Simulation summary

* FeReF$_{7}$ in C2/m: r2SCAN+U+rVV10 formation enthalpy -2.39 eV atom⁻¹
* SiB$_{5}$C in Cm: r2SCANh formation enthalpy -0.03 eV atom⁻¹
* RbAgSnBi$_{2}$ in Pnma, no spin: r²SCAN formation enthalpy -0.14 eV atom⁻¹
* Mn$_{7}$O$_{8}$(PO$_{4}$) in I4$_{1}$/acd: r2SCAN+U formation enthalpy -2.17 eV atom⁻¹